Computed values

According to r²SCAN + T-matrix and Boltzmann transport, the P vacancy in zinc blende aluminum phosphide (1E20 defects/cc, defect charge +1, free-carrier scattering off) (remark: this method missed its lab check on dopants that give free carriers; the defect's scattering is probably a little low; a lower structure may have been missed; this charge state may not be the stable one; rough, as an atom is too loosely held to be harmonic) has a lattice thermal conductivity suppression (1 − κ<sub>L</sub>/κ<sub>L</sub>,0) at 300 K of 67 % and an additional thermal resistivity at 300 K of 19 m K/kW.
According to r²SCAN + T-matrix and Boltzmann transport, an indium atom occupying a carbon lattice site (In<sub>C</sub>) in 3C-silicon carbide [No. 216] (charge state +2, 3 unpaired electrons, free-carrier scattering neglected, defect concentration 1 × 10²⁰ cm⁻³) (remark: this method missed its lab check on dopants that give free carriers; the defect's scattering is probably a little low; leaves out scattering by the defect's spin or reorientation; may not be converged in the phonon mesh) has a lattice thermal conductivity suppression (1 − κ<sub>L</sub>/κ<sub>L</sub>,0) at 300 K of 64 % and an additional thermal resistivity at 300 K of 3.5 m K/kW.